When CoFeB2 (Pmn2_1) (-1.5% (010) biaxial strain, out-of-plane dimension fixed) is calculated with revPBE, the magnetization M is 0.3 μB/atom.

When SnMn3 (P6_3/mmc) is calculated with PBEsol, the magnetization M is 1.3 μB/atom.